Computed values

[optB88-vdW] Ta2NbSe2Te4 (Cm, #8), neutral antisite Se on the Ta sublattice (Se_{Ta}) (6-fold site), pure-element reservoirs, 27-atom supercell (remark: doubtful: it includes the strain energy of another functional's geometry): formation energy = 2.6 eV
[vdW-DF-cx] AgAuF4 (I4/mcm), neutral F vacancy, 24-atom cell, from the pure elements (remark: doubtful: it includes the strain energy of another functional's geometry): formation energy = 2.9 eV
[PBE] Sr2TiNbO6 (strontium titanium niobium oxide) (P4/mmm, #123), neutral O vacancy defect (Vac_{O}) (next to 1 Nb and 1 Ti), pure-element reservoirs, 30-atom supercell (remark: doubtful: it includes the strain energy of another functional's geometry): formation energy = 6.1 eV
[r2SCAN] SiGe (R3m, #160), neutral Ge vacancy defect (Vac_{Ge}) (next to 1 Ge and 3 Si), +2.4% biaxial strain in the (0001) plane (cubic {111}), 32-atom supercell, Si-rich conditions (remark: doubtful: it includes the strain energy of another functional's geometry): formation energy = 4.0 eV
[PBE] cubic disilver oxide (Pn-3m, #224), neutral Li in an interstitial position (Li_{i}), 24-atom cell, Ag-rich growth conditions (remark: doubtful: it includes the strain energy of another functional's geometry): formation energy = -1.5 eV
[PBEsol] Ta2O5 (ditantalum pentoxide) (Pbam, #55), neutral O vacancy defect (Vac_{O}) (site 1 of 3), 28-atom cell, Ta-rich growth conditions: formation energy = 2.2 eV
[MACE-MPA-0 (machine-learned potential)] w-BN (P63mc), neutral Li interstitial, under +1.5% of biaxial strain in the (0001) plane, 36-atom cell, B-rich: formation energy = 4.7 eV
[MACE-MPA-0 (machine-learned potential)] BeZnO2 (P3m1), neutral O vacancy (next to 3 Be and 1 Zn), 36-atom cell, from the pure elements: formation energy = 5.7 eV
[PBEsol] α-cristobalite SiO2 (P41212), neutral O vacancy, 24-atom cell, O-rich: formation energy = 5.2 eV
[PET-MAD-S 1.6 (machine-learned potential)] GaAl3As3Sb (R3m), neutral Ga vacancy, 32-atom cell, from the pure elements: formation energy = 3.4 eV
[LDA] SbIn2As3 (P-6m2, #187), neutral Sb vacancy defect (Vac_{Sb}), pure-element reservoirs, 24-atom supercell: formation energy = 1.3 eV
[revPBE+D3(BJ)] KNaBr2F8 (I422, #97), neutral Li in an interstitial position (Li_{i}), pure-element reservoirs, 24-atom supercell (remark: doubtful: it includes the strain energy of another functional's geometry): formation energy = -2.5 eV
[PBE] V-Ir compound VIr3 (I4/mmm, #139), neutral antisite Ir on the vanadium sublattice (Ir_{V}), 32-atom cell, Ir-rich growth conditions (remark: doubtful: it includes the strain energy of another functional's geometry): formation energy = 0.1 eV
[PBE+D3] Sn4S7Se (R3m, #160), neutral antisite S on the Sn sublattice (S_{Sn}) (next to 6 S), pure-element reservoirs, 24-atom supercell (remark: doubtful: it includes the strain energy of another functional's geometry): formation energy = 3.0 eV
[PBE] Mg3Cd3S5Se (P3m1), neutral Mg vacancy (next to 1 S and 3 Se), 36-atom cell, from the pure elements: formation energy = 5.2 eV
[PBEsol] Bi4SeTe5, neutral Te vacancy defect (Vac_{Te}) (site 2 of 3) in a sheet, pure-element reservoirs, 20-atom supercell: formation energy = 1.2 eV
[PBEsol] Cu-Al compound Cu3Al (Pmmm, #47), neutral Al vacancy defect (Vac_{Al}), 32-atom cell, Al-rich growth conditions: formation energy = 1.7 eV
[MACE-MPA-0 (machine-learned potential)] Si (elemental silicon), neutral Cu in an interstitial position (Cu_{i}), pure-element reservoirs, 54-atom supercell: formation energy = 1.2 eV
[PET-OMAD-S+D3(BJ) (machine-learned potential)] BiSb3S2Te4 (Cm, #8), neutral antisite Bi on the Te sublattice (Bi_{Te}) (site 3 of 4), pure-element reservoirs, 30-atom supercell: formation energy = 0.8 eV
[r2SCAN] GeSi3 (Pm), neutral Si vacancy (site 1 of 9), 24-atom cell, Si-rich: formation energy = 3.4 eV
[r2SCAN+D3(BJ)] SnHfNb2S8 (tin hafnium niobium sulfide) (P3m1, #156), neutral S vacancy defect (Vac_{S}) (site 8 of 8), pure-element reservoirs, 48-atom supercell: formation energy = 2.1 eV
[LDA] Hf3ZrTi2N6 (hafnium zirconium titanium nitride) (P2/m, #10), neutral C in an interstitial position (C_{i}), pure-element reservoirs, 24-atom supercell (remark: doubtful: it includes the strain energy of another functional's geometry): formation energy = 4.0 eV
[r2SCAN] ZrO2 (zirconium(IV) oxide) (Pca21, #29), neutral Zr vacancy defect (Vac_{Zr}), 24-atom cell, O-rich growth conditions (remark: doubtful): formation energy = 5.7 eV
[PET-OMat-S (machine-learned potential)] KAgTe (potassium silver telluride) (P4/nmm, #129), neutral antisite Te on the Ag sublattice (Te_{Ag}), pure-element reservoirs, 24-atom supercell: formation energy = 1.3 eV
[SCAN] IrO2 (iridium(IV) oxide) (P42/mnm, #136), neutral O self-interstitial (O_{i}), 24-atom cell, Ir-rich growth conditions (remark: doubtful: it includes the strain energy of another functional's geometry): formation energy = 4.8 eV
[LDA] Ti-Mo-Al compound TiMoAl10 (P312, #149), neutral Al vacancy defect (Vac_{Al}) (site 3 of 5), pure-element reservoirs, 36-atom supercell (remark: doubtful: it includes the strain energy of another functional's geometry): formation energy = 2.3 eV
[PBE] AlGaMgO4 (aluminum gallium magnesium oxide) (R3m, #160), neutral antisite Al on the Ga sublattice (Al_{Ga}), pure-element reservoirs, 28-atom supercell: formation energy = -3.2 eV
[RPBE] Sn3SiGe4 (P3m1), neutral Sn interstitial, 32-atom cell, from the pure elements (remark: doubtful: it includes the strain energy of another functional's geometry): formation energy = 1.2 eV
[PET-OMAD-S (machine-learned potential)] NbMoS2Se2 (P-6m2, #187), neutral Mo vacancy defect (Vac_{Mo}), pure-element reservoirs, 24-atom supercell (remark: doubtful: it includes the strain energy of another functional's geometry): formation energy = 5.2 eV
[PBEsol+D3] BiSb3Te6 (Cm, #8), neutral Te vacancy defect (Vac_{Te}) (site 3 of 6), pure-element reservoirs, 30-atom supercell (remark: doubtful: it includes the strain energy of another functional's geometry): formation energy = 2.1 eV
[LDA] MgZn4O5 (magnesium zinc oxide) (Cm, #8), neutral Zn vacancy defect (Vac_{Zn}) (site 3 of 4), pure-element reservoirs, 30-atom supercell (remark: doubtful: it includes the strain energy of another functional's geometry): formation energy = 6.3 eV
[PET-OMat-S (machine-learned potential)] MoS2 (moly disulfide), neutral Mo vacancy defect (Vac_{Mo}) in a sheet, biaxial ε∥ = +1.2%, cell size 36 atoms, S-rich chemical potentials: formation energy = 3.7 eV